[DFT (r2SCAN)] alpha-aluminium oxide (space group R-3c, rhombohedral), Ga-O pair (Ga_Al–O_i), net charge 0 e (remark: such values missed their lab check, which had only other elements): initial-state contribution to the Al 2p XPS binding-energy shift from the pristine crystal, averaged over 2 atoms 2.1 Å from the defect centre = 0.16 eV, initial-state ΔBE(Al 2p) vs. defect-free crystal (single atom at r = 2.8 Å from defect center) = 0.03 eV, initial-state ΔBE(Al 2p) vs. defect-free crystal (single atom at r = 4.8 Å from defect center) = -0.16 eV